According to r2SCAN, a Ge-for-In substitution (11-fold site) in PdIn2 (space group C2/m) (sublattice concentration 1/24) has an electronic density of states near the Fermi level (within about 0.4 eV) of 0.356 states/eV per atom.
At the r2SCAN level, a neutral O interstitial defect in NbCo4Ag (space group F-43m) (calculated in a cell of 24 atoms) shows an electronic density of states near the Fermi level (within about 0.4 eV) of 0.845 states/eV per atom, a spin polarisation of the electronic states near the Fermi level of -45.30 %, a total spin magnetic moment of the cell of 22.65 μ_B and a maximum spin magnetic moment on a single atom of 1.806 μ_B.